Computed values

* monoclinic C₁₁H₁₁NO₅Zn (P2₁): r2SCAN+rVV10 shifted to the HSE06 gap refractive index at 589 nm (along b) 1.64, refractive index at 589 nm (at 31° from a) 1.66, refractive index at 589 nm (at 17° from c) 1.84
* monoclinic InMoO₄ (P2₁/c): r2SCAN+U shifted to the HSE06 gap refractive index at 589 nm (at 5° from c) 2.44, refractive index at 589 nm (along b) 2.73, refractive index at 589 nm (nearly perpendicular to the bc plane) 2.94
* triclinic SrAgW₂O₈ (P1̄): r2SCAN shifted to the HSE06 gap refractive index at 589 nm (at 48° from b) 1.49, refractive index at 589 nm (at 31° from a) 1.85, refractive index at 589 nm (at 35° from c) 2.08
* monoclinic Na₂NdAcTe₄ (P2/m): r2SCAN+rVV10 shifted to the HSE06 gap refractive index at 589 nm (perpendicular to the bc plane) 2.75, refractive index at 589 nm (along c) 2.96, refractive index at 589 nm (along b) 2.97
* tetragonal La₂NbO₅ (I4/m): r2SCAN shifted to the HSE06 gap refractive index at 589 nm (across c) 2.26, refractive index at 589 nm (along c) 3.47
* HgTeCl (C2/m): r2SCAN+rVV10 shifted to the HSE06 gap refractive index at 589 nm (at 39° from c) 2.57, refractive index at 589 nm (at 45° from a) 3.02, refractive index at 589 nm (along b) 3.60
* Li6AsP (P-6m2): r2SCAN shifted to the HSE06 gap refractive index at 589 nm (across c) 2.77, refractive index at 589 nm (along c) 2.87
* rhombohedral CsMn₂PuBr₈ (R3̄): r2SCAN+U+rVV10 shifted to the HSE06 gap refractive index at 589 nm (across c) 1.80, refractive index at 589 nm (along c) 1.82
* Ca4Mn2O7 (Cmce): r2SCAN+U shifted to the HSE06 gap refractive index at 589 nm (along a) 2.09, refractive index at 589 nm (along b) 2.04, refractive index at 589 nm (along c) 2.00
* monoclinic CsReOF₆ (P2₁/c): r2SCAN shifted to the HSE06 gap refractive index at 589 nm (at 44° from a) 1.62, refractive index at 589 nm (along b) 1.62, refractive index at 589 nm (at 42° from c) 1.77
* rhombohedral Li₈TaNb₇O₂₄ (R3): r2SCAN shifted to the HSE06 gap refractive index at 589 nm (across c) 2.25, refractive index at 589 nm (along c) 2.16
* tetragonal VOF₃ (P4₁): r2SCAN shifted to the HSE06 gap refractive index at 589 nm (across c) 1.82, refractive index at 589 nm (along c) 1.81
* monoclinic C₈H₁₂O₄S (P2₁): r2SCAN+rVV10 shifted to the HSE06 gap refractive index at 589 nm (along b) 1.61, refractive index at 589 nm (along c) 1.63, refractive index at 589 nm (perpendicular to the bc plane) 1.71
* orthorhombic CaSn₂Se₃ (Immm): r2SCAN+rVV10 shifted to the HSE06 gap refractive index at 589 nm (along a) 5.07, refractive index at 589 nm (along b) 4.79, refractive index at 589 nm (along c) 4.37
* Rb2CoTe2 (Ibam): r2SCAN+rVV10 shifted to the HSE06 gap refractive index at 589 nm (along a) 2.16, refractive index at 589 nm (along b) 2.19, refractive index at 589 nm (along c) 2.49
* triclinic CoSeO₄·5H₂O (P1̄): r2SCAN+U+rVV10 shifted to the HSE06 gap refractive index at 589 nm (at 30° from c) 1.61, refractive index at 589 nm (at 51° from a) 1.62, refractive index at 589 nm (at 48° from b) 1.63
* orthorhombic Sm(SeO₃)Cl (Pnma): r2SCAN shifted to the HSE06 gap refractive index at 589 nm (along a) 1.76, refractive index at 589 nm (along b) 1.80, refractive index at 589 nm (along c) 1.86
* triclinic C₁₄H₁₃BrN₂O₂S (P1̄): r2SCAN+rVV10 shifted to the HSE06 gap refractive index at 589 nm (at 40° from b) 1.75, refractive index at 589 nm (at 39° from a) 1.87, refractive index at 589 nm (at 30° from c) 2.08
* RaPb2S3 (Immm): r2SCAN+rVV10 shifted to the HSE06 gap refractive index at 589 nm (along a) 3.28, refractive index at 589 nm (along b) 3.73, refractive index at 589 nm (along c) 3.23
* tetragonal HgTlAt (P4/nmm): r2SCAN+rVV10 shifted to the HSE06 gap refractive index at 589 nm (across c) 4.39, refractive index at 589 nm (along c) 4.33
* TlCrGe2Cl8 (P-3): r2SCAN+U+rVV10 shifted to the HSE06 gap refractive index at 589 nm (across c) 2.15, refractive index at 589 nm (along c) 2.13
* trigonal InGaZrBr₆ (P3̄1c): r2SCAN+rVV10 shifted to the HSE06 gap refractive index at 589 nm (across c) 2.74, refractive index at 589 nm (along c) 2.36
* monoclinic CaAg₂CrF₈ (P2/m): r2SCAN+U shifted to the HSE06 gap refractive index at 589 nm (along b) 0.73, refractive index at 589 nm (at 47° from c) 1.29, refractive index at 589 nm (at 42° from a) 1.59
* TlCa2BiCl8 (P2/m): r2SCAN shifted to the HSE06 gap+SOC refractive index at 589 nm (nearly perpendicular to the ab plane) 1.97, refractive index at 589 nm (along b) 1.98, refractive index at 589 nm (at 4° from a) 1.98